First-principles data

The Hf_Al–Hf_Al pair in corundum (alumina) (charge +1, spin 1/2, about D3 symmetry, nucleus: Al with 6 O at 1.83 to 2.00 Å, 3.51 Å from the atom with the most spin, mean of 6 alike) was studied in PBEsol on HSE06 geometries (remark: the isotropic part lacks core polarization), where its isotropic ²⁷Al hyperfine coupling a equals 2.35 MHz and its axial ²⁷Al hyperfine coupling b (A∥ = a + 2b) equals 0.39 MHz.
The Mg_Al–B_Al pair in wurtzite aluminum nitride (charge +1, spin 1, about Cs symmetry, nucleus: Al with 4 N at 1.86 to 1.90 Å, 1.9 Å from the atom with the most spin, mean of 2 alike) was studied in DFT-HSE06 (remark: the isotropic part lacks core polarization), where its isotropic ²⁷Al hyperfine coupling a equals -13.6 MHz and its axial ²⁷Al hyperfine coupling b (A∥ = a + 2b) equals 0.69 MHz.